Computed values

An O atom (bonded to 1 In, 1 Ga and 1 Zn; 3.58 Å from the defect) at interstitial H (charge -1; as a hydroxyl; nearest metals Ga at 2.3 Å, In at 2.8 Å, In at 2.9 Å, In at 3.2 Å and In at 3.3 Å) in amorphous form of InGaZnO$_4$ was studied in r²SCAN (remark: not checked against measurements; a learned potential made the glass; it may ionize in a larger cell; metals trap two of the electrons, and in HSE06 such forms are almost never as stable as charge +1; without the cell's charged background, about 0.2 eV higher per unit of positive charge; with the core hole its sign may differ), where its O 1s binding energy shift in the initial-state approximation, relative to the O mean in the pristine film equals 0.09 eV and its defect-induced initial-state shift in the O 1s binding energy of the same atom equals -0.01 eV.